bare Cu(111), inhibitor layer of butylamine (bound by BuNH2 → C4H10N* + ½ H2), 1.48 nm² cell, 0.7 molecules per nm²; r2SCAN+rVV10; mean N-Cu bond length to the surface: 1.98 Å; average total Bader charge of the largest chemisorbed fragment of a molecule: -0.43 e; change in the cell's dipole moment from the uninhibited surface (positive if its positive end points outward): 0.42 e Å